DFT results

| Crystal | Symmetry | experimental value | Method | Atomization energy per atom [eV atom⁻¹] |
|---|---|---|---|---|
| MgB4 | Pnma | - | r2SCAN+rVV10 | 5.58 |
| 1T-ZrSe2 | P-3m1 | cohesive energy 5.09 eV per atom (heats of formation) | DFT-r2SCAN | 5.16 |